According to PBEsol, Sr2N2Cl (C2/c) (remark: without LO-TO splitting) has a highest optical phonon frequency at Γ of 1292 1/cm.
At the SevenNet-l3i5+D3(BJ) (machine-learned potential) level, cubic BaPtSr (F-43m, cubic) (remark: without LO-TO splitting) shows a highest optical phonon frequency at Γ of 116 1/cm.
At the PBEsol level, rhombohedral CsLaTe2 (R3m, rhombohedral) (remark: without LO-TO splitting) shows a highest optical phonon frequency at Γ of 141 1/cm.
At the PBEsol level, orthorhombic PdSi2Zr2 (Immm, orthorhombic) (remark: without LO-TO splitting) shows a highest optical phonon frequency at Γ of 443 1/cm.
At the PET-OMat-S (machine-learned potential) level, tetragonal As2CoRhSr (I-4m2, tetragonal) (remark: without LO-TO splitting) shows a highest optical phonon frequency at Γ of 258 1/cm.
According to SevenNet-l3i5 (machine-learned potential), cubic Ni2ScZr (Fm-3m, cubic) (remark: without LO-TO splitting) has a highest optical phonon frequency at Γ of 205 1/cm.
At the PBEsol level, GaAl2B2As5 (R3m) (remark: without LO-TO splitting) shows a highest optical phonon frequency at Γ of 652 1/cm.
At the PET-OMat-S (machine-learned potential) level, monoclinic Co2Ni8Zn (C2/m, monoclinic) (remark: without LO-TO splitting) shows a highest optical phonon frequency at Γ of 266 1/cm.
According to PBEsol, tetragonal Al3CoNiRh (P4mm, tetragonal) (remark: without LO-TO splitting) has a highest optical phonon frequency at Γ of 397 1/cm.
According to PBEsol, rhombohedral Bi3Mn2 (R-3c, rhombohedral) (remark: without LO-TO splitting) has a highest optical phonon frequency at Γ of 221 1/cm.
At the rVV10 level, monoclinic BiMgZn (C2/m, monoclinic) (remark: without LO-TO splitting) shows a highest optical phonon frequency at Γ of 210 1/cm.
At the MACE-MPA-0 (machine-learned potential) level, monoclinic BaNb2O8Sn (C2/m, monoclinic) (remark: without LO-TO splitting) shows a highest optical phonon frequency at Γ of 847 1/cm.
According to EAM (force field), MgZrCo2 (Fm-3m) (remark: without LO-TO splitting) has a highest optical phonon frequency at Γ of 354 1/cm.
At the SevenNet-l3i5 (machine-learned potential) level, monoclinic GeSi5Ta3 (C2, monoclinic) (remark: without LO-TO splitting) shows a highest optical phonon frequency at Γ of 375 1/cm.
At the EAM (force field) level, monoclinic Ag2AlCo3 (C2/m, monoclinic) (remark: without LO-TO splitting) shows a highest optical phonon frequency at Γ of 299 1/cm.
According to PBEsol, Pt5Cu (C2/m) (remark: without LO-TO splitting) has a highest optical phonon frequency at Γ of 209 1/cm.
According to PBEsol, rhombohedral CrFrSe2 (R3m, rhombohedral) (remark: without LO-TO splitting) has a highest optical phonon frequency at Γ of 248 1/cm.
According to PBEsol, rhombohedral CoFe6 (R-3m, rhombohedral) (remark: without LO-TO splitting) has a highest optical phonon frequency at Γ of 305 1/cm.
According to PBEsol, tetragonal As2GaIn2Sb (I-4m2, tetragonal) (remark: without LO-TO splitting) has a highest optical phonon frequency at Γ of 228 1/cm.
According to PBEsol, tetragonal Ru5SiTi4 (P4/mmm, tetragonal) (remark: without LO-TO splitting) has a highest optical phonon frequency at Γ of 411 1/cm.
According to PBEsol, V3W3Cr2 (Immm) (remark: without LO-TO splitting) has a highest optical phonon frequency at Γ of 324 1/cm.
At the PBEsol level, trigonal Pd3PtTe8 (P-3m1, trigonal) (remark: without LO-TO splitting) shows a highest optical phonon frequency at Γ of 186 1/cm.
At the PET-OMAD-S (machine-learned potential) level, Zn3Se2Te (Cc) (remark: without LO-TO splitting) shows a highest optical phonon frequency at Γ of 219 1/cm.
At the PBEsol level, Pt4Ni5 (I4/mmm) (remark: without LO-TO splitting) shows a highest optical phonon frequency at Γ of 257 1/cm.
According to PBEsol, Cr8Rh (I4/mmm) (remark: without LO-TO splitting) has a highest optical phonon frequency at Γ of 373 1/cm.
According to PET-OMat-S (machine-learned potential), cubic AuInSn (F-43m, cubic) (remark: without LO-TO splitting) has a highest optical phonon frequency at Γ of 104 1/cm.
According to MACE-MPA-0 (machine-learned potential), tetragonal Fe4RuTi5 (P4/mmm, tetragonal) (remark: without LO-TO splitting) has a highest optical phonon frequency at Γ of 343 1/cm.
At the PET-MAD-S 1.6 (machine-learned potential) level, trigonal HfInNTi (P-3m1, trigonal) (remark: without LO-TO splitting) shows a highest optical phonon frequency at Γ of 544 1/cm.
At the PBEsol level, monoclinic GeNiY2 (P2_1/m, monoclinic) (remark: without LO-TO splitting) shows a highest optical phonon frequency at Γ of 199 1/cm.
At the PBEsol level, Pt2SnBi (P-6m2) (remark: without LO-TO splitting) shows a highest optical phonon frequency at Γ of 184 1/cm.
At the MACE-MPA-0 (machine-learned potential) level, Ru3CuAl8 (Immm) (remark: without LO-TO splitting) shows a highest optical phonon frequency at Γ of 418 1/cm.
According to PET-OMAD-S (machine-learned potential), Ag2SiTe3 (P21/c) (remark: without LO-TO splitting) has a highest optical phonon frequency at Γ of 369 1/cm.